NbTaV5 in #2 was studied in hybrid DFT (HSE06), where its atomic volume equals 14.6 Å³ per atom. AgCs5O2Te in #123 was studied in SevenNet-l3i5+D3(BJ) (machine-learned potential), where its atomic volume equals 39.0 Å³ per atom. Within hybrid DFT (HSE06), PSSc2 in #59 is found to have an atomic volume of 18.1 Å³ per atom. Within DFT (PBEsol), Ge5Si4C in R3m is found to have an atomic volume of 19.3 Å³ per atom. Pd3AuSb8 in R-3 was studied in PET-OMAD-S (machine-learned potential), where its atomic volume equals 23.0 Å³ per atom. Al5GaN5P in #146 was studied in DFT (r2SCAN), where its atomic volume equals 11.9 Å³ per atom. Within AM05, Ni2Ta5Ti in #115 is found to have an atomic volume of 15.7 Å³ per atom. Within DFT (PBEsol), Pb2STe in #12 (remark: doubtful: it relaxed to a cell whose proportions differ from the given one's by over 8%) is found to have an atomic volume of 29.3 Å³ per atom. BaSr2V2O8 in R3m was studied in hybrid DFT (HSE06), where its atomic volume equals 14.9 Å³ per atom. CoFeTiV in #216 was studied in SevenNet-0 (machine-learned potential), where its atomic volume equals 12.7 Å³ per atom. Within DFT (PBEsol), perovskite GdO3Ti (remark: doubtful) is found to have an atomic volume of 11.5 Å³ per atom. As2Fe3P2RuY2 in #5 was studied in hybrid DFT (HSE06), where its atomic volume equals 14.8 Å³ per atom.